Crystal; Space group; System; Functional; Remark; Result
the gas-phase dissociative ionization e⁻ + Zr(NH2)(NMe2)2 → Zr(NH2)(NMe2)⁺ + NMe2 + 2 e⁻; -; -; ωB97M-V//ωB97X-D3(BJ); not checked against measurements; thermochemical reaction threshold ΔE(0 K) 9.60 eV
AbbA BcA stacking configuration of the parallel CdBr2-on-InSe bilayer; -; stacking listed bottom to top, anions in uppercase, layers strained to a common in-plane lattice constant; HSE06-D3(BJ) on r2SCAN+rVV10 geometries; not checked against measurements; ΔV (top vacuum − bottom vacuum) 68.7 mV
oxygen vacancy with incorporated nitrogen near the interface between amorphous Al2O3 and the amorphous InGaZn4O7 beneath it; -; 0.7 Å from interface 1 on the amorphous Al2O3 side; HSE06; "one site in one model; this method missed its lab check"; 14N isotropic hyperfine interaction at the main spin-bearing atom, charge state 0 26.0 MHz
amorphous indium gallium oxide with an atomic In:Ga ratio of 2:1; -; "In atom (bonded to 6 O; to 5 O without the defect; 3.48 Å from the defect) at an O vacancy (charge +2; the missing O was bonded to 1 In and 2 Ga; nearest metals Ga at 2.3 Å, Ga at 2.4 Å, In at 2.4 Å, Ga at 3.1 Å and Ga at 3.1 Å)"; r²SCAN; "such values missed their lab check, which had only other elements; a learned potential made the glass; the structure isn't a minimum in HSE06; includes a lasting rearrangement of the glass"; "quadrupole coupling constant C_Q of ¹¹⁵In -197 MHz; quadrupole asymmetry parameter η 0.33"
the reaction CH3CH* + O* → CH3C* + OH* on Ru(0001); -; -; harmonic transition-state theory on r2SCAN+rVV10//rev-vdW-DF2; the same calculation in rev-vdW-DF2 missed its lab check on barriers; "log10 of the forward rate coefficient in s⁻¹ per surface site at 200 °C, for unit coverages of the reactants -4.8; log10 of the forward rate coefficient in s⁻¹ per surface site at 300 °C, for unit coverages of the reactants -1.5; log10 of the forward rate coefficient in s⁻¹ per surface site at 400 °C, for unit coverages of the reactants 0.7; log10 of the reverse reaction rate per site in s⁻¹ at unit coverages and 300 °C -2.0"
silicon-I; -; Mo_Si, atoms exchanged with reservoirs of the pure elements; rev-vdW-DF2 with HSE06 band edges; not checked against measurements; "midgap formation energy 3.19 eV; equilibrium charge state for a mid-gap Fermi level 0.00 e"
HfCl4 on clean monoclinic ZrO2(-111); -; not dissociated, surface concentration 0.75E14 cm-2; RPBE-D3//r2SCAN+rVV10; "not checked against measurements; partly dissociated, with a bond stretched by over 18%"; E_slab+ads − E_slab − E_ads,free -2.45 eV
TiN(111) + 1 ML O (next-layer N sites) + 1/3 ML H (on O); -; reaction O-H* + HfCp2Cl2 → O-Hf(C5H5)Cl2* + CpH (HfCp2Cl2 = dichlorobis(cyclopentadienyl)hafnium), 0.93 nm² supercell; r2SCAN+rVV10; -; Hf–O bond length of the newly formed bond in the product 2.37 Å
an isolated pair of neutral In atoms; -; lowest electronic state found, classical scattering by the repulsive part of the potential, by centre-of-mass energy; scalar-relativistic PBE0; not checked against measurements; "momentum-transfer cross section at 100 eV 5.45 Å²; momentum-transfer cross section at 300 eV 3.57 Å²; momentum-transfer cross section at 1000 eV 1.99 Å²; momentum-transfer cross section at 3000 eV 1.09 Å²"
fluorinated w-ZnO(10-10) (11.9 F/nm²); -; "ligand transfer F* + SiCl4 → Cl* + SiFCl3, which hands Cl to a top Zn atom (originally bonded to 4 F and 1 O; already with 1 Cl in place of as many F), 1.34 nm² surface cell"; transition-state theory on rev-vdW-DF2//r2SCAN+rVV10; "r2SCAN+rVV10 missed its lab check on barriers; the surface is metastable, as it has a lower form"; "log10 of the pseudo-first-order rate constant in s⁻¹ per free site, from the gas at 1 Torr and 150 °C -2.5; log10 of the pseudo-first-order rate constant in s⁻¹ per free site, from the gas at 1 Torr and 250 °C -1.9; log10 of the pseudo-first-order rate constant in s⁻¹ per free site, from the gas at 1 Torr and 350 °C -1.4; log10 of the surface reaction rate constant in s⁻¹ at 150 °C, from the adsorbed state 4.7; log10 of the surface reaction rate constant in s⁻¹ at 250 °C, from the adsorbed state 6.1; log10 of the surface reaction rate constant in s⁻¹ at 350 °C, from the adsorbed state 7.0"
β-Si3N4(0001) with 6.0 NH2 and 6.0 NH per nm²; -; "surface N atom (bonded to 2 H and Si, and to Ti of the adsorbate; level with the adsorbate-free surface's top heavy atom) beside intact adsorbed TiF4, coverage 0.67 per nm²"; r2SCAN ΔSCF on r2SCAN+rVV10 geometries; its lab check passed, but had no case like this; "nitrogen 1s ionisation energy referred to the adsorbate-free surface's vacuum level after calibration against a single measured line 403.22 eV; XPS chemical shift of N 1s from the substrate component 2.80 eV; initial-state contribution to the N 1s core-level shift relative to the substrate peak 2.11 eV; final-state term of ΔEB(N 1s) relative to the substrate peak 0.69 eV"
AlN, layered hexagonal, buckling suppressed by constraint, Lu dopant on 16.7% of cation sites; -; in-plane lattice fixed to that of wurtzite (0001) at +2% biaxial strain, one Al40Lu8N48 special quasirandom structure; r2SCAN+rVV10; the same calculation in HSE06 missed its lab check; calculated Eg (counting any defect levels) 2.59 eV
transition state for the gas-phase silylation reaction SiH3I + SiH4 → Si2H6 + HI; -; reaction path with spin multiplicity 1; ωB97X-D3(BJ); -; "bond-forming H···I distance 2.13 Å; Mayer bond order between the bond-forming H and I atoms 0.28"
isolated neutral Al–Zr diatomic system; -; lowest-energy electronic solution found; scalar-relativistic r2SCAN; -; "relative energy E_rel of the second-lowest vs. the lowest electronic configuration found at 0.2 Å 0.69 eV; relative energy E_rel of the second-lowest vs. the lowest electronic configuration found at 0.45 Å 0.69 eV; relative energy E_rel of the second-lowest vs. the lowest electronic configuration found at 0.6 Å 0.31 eV; relative energy E_rel of the second-lowest vs. the lowest electronic configuration found at 0.7 Å 0.69 eV; relative energy E_rel of the second-lowest vs. the lowest electronic configuration found at 0.8 Å 0.82 eV; relative energy E_rel of the second-lowest vs. the lowest electronic configuration found at 0.9 Å 0.87 eV"
one Mn atom on free-standing monolayer h-BN with a 21.8° tilt boundary of pentagons and heptagons, with N-N bonds; -; where it lands from above, in a periodic sheet of 96 atoms; HSE06+rVV10 on r2SCAN+rVV10 geometries; the cell has a second, opposite boundary; "top filled electronic level, measured from the vacuum level on the side where the atom sits -4.59 eV; ε_LUMO relative to E_vac on the atom's side -1.89 eV"
PtAl2; Fm-3m; Pt vacancy; r2SCAN + dilute-defect thermodynamics with r2SCAN vibrations; this method missed its lab check on diffusion in compounds; "log10 ceq (per lattice site) at 400 °C, stoichiometric composition -13.6; log10 of the equilibrium defect site fraction (per lattice site) at 400 °C, 0.2 at.% Al excess -9.3; log10 of the equilibrium defect site fraction (per lattice site) at 400 °C, 0.2 at.% Pt excess -15.8"
amorphous In-Ga-Zn oxide (In:Ga:Zn = 3:1:2); -; "In atom (bonded to 6 O; 3.24 Å from the defect) at interstitial H (charge -1; as H on metal; nearest metals Zn at 1.7 Å, Zn at 1.7 Å, In at 3.0 Å, In at 3.2 Å and Ga at 3.3 Å)"; r²SCAN; "such values missed their lab check, which had only other elements; a learned potential made the glass; the structure isn't a minimum in HSE06; usually not the lowest form at this charge; includes a lasting rearrangement of the glass"; "quadrupole coupling constant C_Q of ¹¹⁵In -105 MHz; quadrupole asymmetry parameter η 0.52"
an isolated pair of neutral Rh and Tl atoms; -; lowest electronic state found, relative to the separate atoms; scalar-relativistic PBE0; "not checked against measurements; lacks spin-orbit coupling, which matters here"; "V(r = 1.1 Å) 192.1 eV; V(r = 1.2 Å) 125.4 eV; V(r = 1.3 Å) 81.96 eV; V(r = 1.4 Å) 53.14 eV; V(r = 1.5 Å) 34.00 eV; V(r = 1.6 Å) 21.26 eV"
sapphire (alumina); -; (F_O–V_Al) defect complex, charge -1, spin 1/2, about C1 symmetry, nucleus: Al with 6 O at 1.85 to 1.97 Å, 4.01 Å from the atom with the most spin; HSE06; -; "²⁷Al CQ 2.60 MHz; η 0.73; ∫(ρ↑ − ρ↓) dV over the atom's Voronoi cell 0.005 electrons; Ns↑ − Ns↓ in the atom's PAW sphere 0.001 electrons; site-projected net spin of p character (PAW sphere) 0.003 electrons; d-orbital spin population in the atom's PAW sphere 0.002 electrons"
the reaction CH3N(CH)CH3* → CH3N(C)CH3* + H* on Rh(111); -; -; harmonic transition-state theory on rev-vdW-DF2; this method missed its lab check on barriers; "log10 of the forward rate constant in s⁻¹ at 200 °C 10.0; log10 of the forward rate constant in s⁻¹ at 300 °C 10.7; log10 of the forward rate constant in s⁻¹ at 400 °C 11.2; log10 of the reverse reaction rate per site in s⁻¹ at unit coverages and 300 °C 3.2"
InGaZnO4 (IGZO); P2/m; (W_In–O_i) defect complex, cation-ordered structure, lowest-energy configuration for each charge state; DD-r2SCAN; not checked against measurements; "V_rel (q = +1, EF = VBM) 8.2 Å3; relaxation volume in charge state +1 with the Fermi level at the conduction band minimum 11.9 Å3; dE_f/dε_∥ ((001) biaxial strain, tension positive, charge state +1, EF = E_VBM) 51 meV/%; dE_f/dε (uniaxial stress ∥ [100], tensile ε > 0, q = +1, EF = E_VBM) -60 meV/%"
bare Au(111); -; ordered monolayer of the thiol C18H38S (R-SH → RS* + ½ H2, R = octadecyl), 3.92 molecules per nm², 2 per cell; optB88-vdW on rev-vdW-DF2 geometries; "not checked against measurements; without the metal adatoms that real thiolates bind; without the herringbone reconstruction"; reaction energy per molecule relative to the uncoated surface and gas-phase molecules (negative = favorable) -2.60 eV
adsorbed N2H4 on bare Pt(111); -; not dissociated, surface concentration 0.94E14 cm-2; rev-vdW-DF2; the same calculation in r2SCAN+rVV10 missed its lab check; E_slab+ads − E_slab − E_ads,free -1.52 eV
gas-phase dissociative ionization e⁻ + Rh(EtCp)(CO) → Rh(CO) + EtCp⁺ + 2 e⁻; -; -; B2GP-PLYP-D3(BJ)//ωB97X-D3(BJ); "not checked against measurements; a ground state's spin is unsure"; thermochemical reaction threshold ΔE(0 K) 11.07 eV